Simulation summary

compound & symmetry & functional & remark & energy of formation [eV per atom] & measured \\
\hline
AlIn₂F₆ & C2/m, No. 12 & SevenNet-l3i5 (machine-learned potential) & - & -2.77 & - \\
CsHSe & R3m, No. 160 & PET-OMat-S (machine-learned potential) & - & -0.74 & CsHSe (Pm-3m): formation enthalpy = -36.7 kcal/mol (298 K) \\
Zn₂CuPdBa₄ & P6̄m2, No. 187 & r²SCAN & - & -0.29 & - \\
GaPt₆La₂ & C2/m, No. 12 & MACE-MPA-0 (machine-learned potential) & - & -0.97 & - \\
orthorhombic FeB₄ & - & GGA-PBEsol & - & -0.23 & - \\
Al₄Cu₃ & R3̄m, No. 166 & vdW-DF-cx & doubtful: it includes the strain energy of another functional's geometry & -0.10 & - \\
Cd₂Ge₂PBi₃ & C2, No. 5 & r²SCAN & doubtful: it includes the strain energy of another functional's geometry & 0.08 & - \\
AgTi₂Zr₃ & P4/mmm, No. 123 & BLYP & doubtful: it includes the strain energy of another functional's geometry & -0.02 & - \\
TiZn₂O₄ & P4₃22, No. 95 & DFT-LDA & doubtful: it includes the strain energy of another functional's geometry & -2.45 & formation enthalpy = -1649.8 kJ/mol (tetragonal, 298 K) \\
Sc2Co2Zn & Immm & HSE & doubtful: it includes the strain energy of another functional's geometry & -0.09 & - \\
Pd₂LaBaSb₂ & P3̄m1, No. 164 & MACE-MPA-0 (machine-learned potential) & - & -1.05 & - \\
MgYLuNi9 & R3m & HSE & - & -0.38 & - \\